Simulation summary

1. M-type LuTaO4 [C2/c], neutral Ta vacancy, 24-atom cell: PBE net spin magnetisation per cell 5.001 μ_B, largest atomic spin magnetic moment 0.920 μ_B